formula	symmetry	case	functional	result
InAl<sub>2</sub>PSb<sub>2</sub>	Cm, monoclinic	-	PBEsol	density of states within about 0.4 eV of the Fermi energy 0.070 states/eV per atom
CaLaAlGaSi2	C2/m	-	r²SCAN+SOC	density of states within about 0.4 eV of the Fermi energy 0.398 states/eV per atom
CuSnAs2	I-42d	-	HSE06	density of states within about 0.4 eV of the Fermi energy 0.408 states/eV per atom; highest Γ-point phonon frequency of the simulation cell 220.3 1/cm
NaAuF2	P21/m	-	r2SCAN	density of states within about 0.4 eV of the Fermi energy 0.264 states/eV per atom; highest Γ-point phonon frequency of the simulation cell 355.6 1/cm
GaAl5N3As3	P3m1	on the lattice of GaAl5N3P3	rVV10	density of states within about 0.4 eV of the Fermi energy 0.100 states/eV per atom
Ca<sub>4</sub>TaNbAs<sub>6</sub>	C2, monoclinic	-	revTPSS	density of states within about 0.4 eV of the Fermi energy 0.187 states/eV per atom
Pd<sub>2</sub>AuSn<sub>2</sub>	C2/m, monoclinic	-	HSE12s	density of states within about 0.4 eV of the Fermi energy 0.260 states/eV per atom
Ba<sub>3</sub>FeBi<sub>2</sub>O<sub>9</sub>	P-3m1, trigonal	sheared by +6.75% between the [11-20] and [1-100] axes	PBEsol	density of states within about 0.4 eV of the Fermi energy 0.180 states/eV per atom; degree of spin polarisation around E<sub>F</sub> -31.86 %; maximum local spin moment 2.592 μB; strain-induced change in total energy 12.19 meV atom⁻¹; shearing stress (τ) 3.875 GPa
HfZr<sub>2</sub>Pt<sub>3</sub>Ni<sub>3</sub>Zn<sub>3</sub>	Imm2, orthorhombic	-	HSE12s	density of states within about 0.4 eV of the Fermi energy 0.497 states/eV per atom
TeO<sub>2</sub>F<sub>2</sub>	Pmm2, orthorhombic	in the unit cell of WO<sub>2</sub>F<sub>2</sub>	rVV10	density of states within about 0.4 eV of the Fermi energy 0.151 states/eV per atom; highest Γ-point phonon frequency of the simulation cell 729.8 1/cm
Nb<sub>10</sub>FeRe	I4/mmm, tetragonal	-	WC	density of states within about 0.4 eV of the Fermi energy 0.985 states/eV per atom; degree of spin polarisation around E<sub>F</sub> 2.35 %; maximum local spin moment 1.250 μB
Sc<sub>3</sub>InBi<sub>2</sub>O<sub>4</sub>	Amm2, orthorhombic	-	r²SCAN+rVV10	density of states within about 0.4 eV of the Fermi energy 0.128 states/eV per atom